Q: What does PBEsol give for Zr2SrBa3O8 (Amm2)?
A: The energy of mixing ΔE_mix (reference states: Sr2ZrO4 and Ba2ZrO4, both in space group I4/mmm) is 6.136 meV per atom.

Q: What does r2SCAN give for BaSrZrO4 (Cmcm) (remark: doubtful: the cell and its end members may not have kept one structure)?
A: The energy of mixing ΔE_mix (reference states: Sr2ZrO4 and Ba2ZrO4, both in space group I4/mmm) is 11.07 meV per atom.